Compound	Symmetry	Functional	Remark	Energy of mixing from CaBiBO4 and CaBiAlO4 in the C2/m structure [meV/atom]
monoclinic Ca₂Bi₂AlBO₈	Cm	MACE-MPA-0+D3(BJ) (machine-learned potential)	doubtful: the cell and its end members may not have kept one structure	22.99